Simulation summary

MgPd2Al5 (Immm) by DFT (r2SCAN) → states at the Fermi level 0.36 per eV per atom